First-principles data

compound, symmetry, system, method, remark, top zone-centre optical mode [cm^-1]
cadmium iridium fluoride (CdIrF6), R-3, -, SevenNet-0 (machine-learned potential), without LO-TO splitting, 567
HfCu4Zn, F-43m, -, PET-OMat-S (machine-learned potential), without LO-TO splitting, 345
Al7 As2 P5, I-4m2, -, MACE-MPA-0+D3(BJ) (machine-learned potential), without LO-TO splitting, 457
KYIn2Cl6, R3, -, MACE-MPA-0 (machine-learned potential), without LO-TO splitting, 248
Co-Ni-Ga compound CoNi2Ga, P4/mmm, -, r2SCAN, without LO-TO splitting, 281
C4 Hf5 O1, Immm, -, MACE-MPA-0 (machine-learned potential), without LO-TO splitting, 599
CBr3F (tribromofluoromethane), Pnma, at 4.5 GPa, r²SCAN+D3(BJ), without LO-TO splitting, 1059
Pt-Cu-Al compound PtCu2Al, P4/mmm, -, MACE-MPA-0 (machine-learned potential), without LO-TO splitting, 268
cadmium mercury zinc selenide (CdHg3Zn4Se8), P3m1, -, PBEsol, without LO-TO splitting, 226
Al1 As4 In6 P3, R3m, -, SevenNet-l3i5 (machine-learned potential), without LO-TO splitting, 212
Y3FeGa5, P-62m, -, r2SCAN, doubtful; without LO-TO splitting, 217
Sr-Au-Zn-Ga compound SrAuZn2Ga, I4mm, -, HSE06, without LO-TO splitting, 181
Mn2PtPd, Pmmm, -, PET-OMat-S (machine-learned potential), not the ground state; without LO-TO splitting, 238
Sr-Au-Sn compound Sr2Au6Sn, Fm-3m, -, PET-MAD-S 1.6 (machine-learned potential), without LO-TO splitting, 159
In3GaAs2Sb2, Pm, -, MACE-MPA-0 (machine-learned potential), without LO-TO splitting, 200
hafnium tantalum boride (Hf2TaB6), P6/mmm, -, PET-MAD-S 1.6 (machine-learned potential), without LO-TO splitting, 784
Bi1 Br2 I1, C2/m, -, rev-vdW-DF2, without LO-TO splitting, 155
C38H22, P21/c, -, PET-MAD-S 1.6+D3(BJ) (machine-learned potential), without LO-TO splitting, 3185
V-Co compound V7Co, Im-3m, -, PET-OMat-S (machine-learned potential), without LO-TO splitting, 289
Ta-Nb-Co-Al compound TaNbCo3Al3, P4mm, -, MACE-MPA-0 (machine-learned potential), without LO-TO splitting, 329
V-Fe-Co compound VFeCo6, P-6m2, -, PBEsol, doubtful; without LO-TO splitting, 306
Cr8Co, I4/mmm, -, MACE-MPA-0 (machine-learned potential), without LO-TO splitting, 277
Ca2Au3Ga, R-3m, -, SevenNet-l3i5 (machine-learned potential), without LO-TO splitting, 186
TiCo2Sn, P4/mmm, +0.5% biaxial strain in the (001) plane, r2SCAN, without LO-TO splitting, 310
Hf-Zn-Al compound Hf2ZnAl, Pmmm, -, LDA, without LO-TO splitting, 302
tetragonal CHN, -, at 2 GPa, HSE06+D3, without LO-TO splitting, 3197
Al1 In1 Li2 S1 Se3, P1, -, PET-OMAD-S (machine-learned potential), without LO-TO splitting, 407
Ni-Al compound NiAl7, I4/mmm, -, PBEsol, without LO-TO splitting, 367
Au9Li, Pmmm, -, PET-MAD-S 1.6 (machine-learned potential), without LO-TO splitting, 294
Nb2MnAu9, P4/mmm, -, PBEsol, without LO-TO splitting, 157
Rh3Ag2In, P4/mmm, -, SevenNet-0 (machine-learned potential), without LO-TO splitting, 180
C3 Hf3 N2 Nb2, I4/mmm, -, SevenNet-0 (machine-learned potential), without LO-TO splitting, 572